Sn4PtTe10 in P-3m1, at 8 GPa; DFT-PBEsol; calculated energy gap 0.00 eV
GaIn2YO6 in R3; revTPSS; calculated energy gap 2.12 eV